Computed values

Task: estimate the vdW-DF-cx result for LaBi7S16 (Cm) (no spin).
Answer: theoretical electronic band gap 0.9 eV

Q: What does DD-RSH-CAM with spin-orbit coupling give for Si2As2H7 (P-1)?
A: The theoretical minimum direct energy gap less the fundamental gap with the dielectric-dependent range-separated hybrid DD-RSH-CAM is 0.32 eV.

Task: estimate the r²SCAN+rVV10 result for βII-trilithium vanadate.
Answer: magnetic moment per atom 0.0 Bohr magnetons per atom

Q: What does r2SCAN give for C5 Cr1 Ta5 W1 (I4mm)?
A: The heat of formation is -0.6 eV atom⁻¹.